Simulation summary

[PBEsol] CaZnMo2O8 [I-4] (remark: doubtful: the cell and its end members may not have kept one structure): alloy formation enthalpy from the I41/a parent compounds CaMoO4 and ZnMoO4 = 29.42 meV atom⁻¹